First-principles data

1. orthorhombic VClBr3 in Pmn21: PBEsol+SOC density of states N(E) averaged over approximately EF ± 0.2 eV 0.956 states/eV per atom, largest atomic spin magnetic moment 1.003 μ_B, highest atom-resolved orbital moment mL in absolute value 0.018 μ_B
2. A15 V3Ge in Pm-3n, -2.4% uniaxial strain along [110]: r2SCAN+rVV10 density of states N(E) averaged over approximately EF ± 0.2 eV 1.304 states/eV per atom, energy difference ΔE with respect to the unstrained lattice 3.232 meV per atom, σ (uniaxial, tension positive) -3.611 GPa
3. triclinic ZnCdPb2P3As in P1: r²SCAN density of states N(E) averaged over approximately EF ± 0.2 eV 0.018 states/eV per atom
4. RhGa in Pm-3m, on the lattice of CoGa: r2SCAN+SOC density of states N(E) averaged over approximately EF ± 0.2 eV 0.282 states/eV per atom, Fermi-surface average of vF 6.077 10⁵ m/s, free-carrier plasma energy averaged over all directions 5.827 eV, orientationally averaged ρλ figure of merit 13.31 10⁻¹⁶ Ω m²
5. cubic scandium indium oxide (Sc3InO) in Pm-3m: r2SCAN+rVV10 density of states N(E) averaged over approximately EF ± 0.2 eV 0.640 states/eV per atom, free-carrier plasma energy averaged over all directions 3.465 eV, orientationally averaged ρλ figure of merit 14.76 10⁻¹⁶ Ω m²
6. tetragonal Sr4ZnIn intermetallic in P4/mmm: GGA-PBEsol density of states N(E) averaged over approximately EF ± 0.2 eV 0.756 states/eV per atom
7. orthorhombic Ti3Al5 intermetallic in Pmm2, on the lattice of Cu3Al5: MS-B86bl density of states N(E) averaged over approximately EF ± 0.2 eV 0.821 states/eV per atom
8. orthorhombic Hf2SeS in Imma: BEEF-vdW density of states N(E) averaged over approximately EF ± 0.2 eV 0.438 states/eV per atom, modulus of rigidity (Hill average) 47.80 GPa, E_Hill 115.7 GPa, Poisson's ratio νH in the Hill approximation 0.210, longitudinal wave velocity of the polycrystalline aggregate 3.597 km/s, S-wave velocity of the polycrystalline material 2.179 km/s
9. trigonal BaGe2Si2 in P-3m1: HSE density of states N(E) averaged over approximately EF ± 0.2 eV 0.239 states/eV per atom
10. trigonal WRe2S5Te in P3m1: r2SCAN+D3(BJ) density of states N(E) averaged over approximately EF ± 0.2 eV 0.394 states/eV per atom, spin polarization near the Fermi level 21.01 %, largest atomic spin magnetic moment 0.601 μ_B
11. TaB in Cmcm, +1.5% uniaxial strain along [001]: optB88-vdW density of states N(E) averaged over approximately EF ± 0.2 eV 0.212 states/eV per atom, Fermi-surface average of vF 6.300 10⁵ m/s, energy difference ΔE with respect to the unstrained lattice 3.428 meV per atom, σ (uniaxial, tension positive) 6.600 GPa
12. Ca4PdZn in P4/mmm: SG4 density of states N(E) averaged over approximately EF ± 0.2 eV 0.716 states/eV per atom
13. tetragonal LiBaGaBi2 intermetallic in I-4m2: DFT-LDA density of states N(E) averaged over approximately EF ± 0.2 eV 0.133 states/eV per atom
14. TiCu2Al in P2/m: OFR2 density of states N(E) averaged over approximately EF ± 0.2 eV 0.844 states/eV per atom, Fermi-surface average of vF 3.102 10⁵ m/s
15. tetragonal YIr2GeP in I4mm: GGA-PBEsol density of states N(E) averaged over approximately EF ± 0.2 eV 0.346 states/eV per atom, modulus of rigidity (Hill average) 91.32 GPa, E_Hill 235.3 GPa, elastic stiffness coefficient c11 319.1 GPa, elastic stiffness coefficient c12 130.1 GPa, elastic stiffness coefficient c13 118.8 GPa
16. hexagonal HfRhPt intermetallic in P63/mmc: revTPSS density of states N(E) averaged over approximately EF ± 0.2 eV 0.594 states/eV per atom
17. NaCl-type InAs: GGA-PBEsol density of states N(E) averaged over approximately EF ± 0.2 eV 0.566 states/eV per atom, Fermi-surface average of vF 8.433 10⁵ m/s, free-carrier plasma energy averaged over all directions 7.311 eV, orientationally averaged ρλ figure of merit 8.897 10⁻¹⁶ Ω m²
18. hexagonal Ni2Al intermetallic in P-62m: HSE density of states N(E) averaged over approximately EF ± 0.2 eV 0.408 states/eV per atom
19. orthorhombic SrLaGa2 intermetallic in Amm2: SCAN+rVV10 density of states N(E) averaged over approximately EF ± 0.2 eV 0.868 states/eV per atom, Fermi-surface average of vF 2.528 10⁵ m/s
20. orthorhombic InAg3 intermetallic in Pmmm: HSE density of states N(E) averaged over approximately EF ± 0.2 eV 0.265 states/eV per atom, Fermi-surface average of vF 12.20 10⁵ m/s
21. hexagonal hafnium nickel germanide (Hf6NiGe2) in P-62m, +1% uniaxial strain along [0001]: LDA (VWN) density of states N(E) averaged over approximately EF ± 0.2 eV 1.016 states/eV per atom
22. tetragonal BaPt2Zn2 intermetallic in I4/mmm, at 3 GPa: r2SCAN+SOC density of states N(E) averaged over approximately EF ± 0.2 eV 0.366 states/eV per atom
23. hexagonal calcium gold silicide (CaAuSi) in P-6m2: optPBE-vdW density of states N(E) averaged over approximately EF ± 0.2 eV 0.412 states/eV per atom, Fermi-surface average of vF 6.311 10⁵ m/s
24. trigonal magnesium lanthanum platinum phosphide (MgLaPt2P2) in P-3m1: vdW-DF-C09 density of states N(E) averaged over approximately EF ± 0.2 eV 0.330 states/eV per atom
25. tetragonal Ta3In intermetallic in P4/mmm: WC density of states N(E) averaged over approximately EF ± 0.2 eV 0.563 states/eV per atom, Fermi-surface average of vF 3.567 10⁵ m/s
26. rhombohedral calcium copper phosphide (CaCu4P2) in R-3m: SOGGA density of states N(E) averaged over approximately EF ± 0.2 eV 0.216 states/eV per atom
27. tetragonal titanium niobium cobalt silicide (TiNbCoSi2) in I-4m2, at 5 GPa: GGA-PBEsol density of states N(E) averaged over approximately EF ± 0.2 eV 0.889 states/eV per atom, spin polarization near the Fermi level 8.20 %, largest atomic spin magnetic moment 1.006 μ_B
28. Pt2Mo-type MoNi2, -4.5% biaxial strain in the (001) plane: WC density of states N(E) averaged over approximately EF ± 0.2 eV 0.644 states/eV per atom, Fermi-surface average of vF 4.076 10⁵ m/s, energy difference ΔE with respect to the unstrained lattice 76.38 meV per atom, mean biaxial stress (tension positive) -22.94 GPa
29. Pd3TeS3Se2 in P3m1, on the lattice of Pt3TeS3Se2: r2SCAN+rVV10+SOC density of states N(E) averaged over approximately EF ± 0.2 eV 0.317 states/eV per atom
30. tetragonal yttrium zirconium nitride (YZr2N3) in I4/mmm, -0.5% biaxial strain in the (001) plane: GGA-PBEsol density of states N(E) averaged over approximately EF ± 0.2 eV 0.262 states/eV per atom, energy difference ΔE with respect to the unstrained lattice 1.118 meV per atom, mean biaxial stress (tension positive) -2.861 GPa
31. orthorhombic NiSc intermetallic in Cmcm: AM05 density of states N(E) averaged over approximately EF ± 0.2 eV 0.753 states/eV per atom, Fermi-surface average of vF 3.315 10⁵ m/s
32. trigonal hafnium titanium telluride (HfTi2Te6) in P-31m, -2% biaxial strain in the (0001) plane: DFT-LDA density of states N(E) averaged over approximately EF ± 0.2 eV 0.484 states/eV per atom